Simulation summary

Within r2SCAN, Sn2Sb2Se5 (space group P-3m1) is found to have a bulk modulus of 28 GPa.
orthorhombic Y3GaS6 (space group #36) was studied in r2SCAN, where its bulk modulus equals 69 GPa.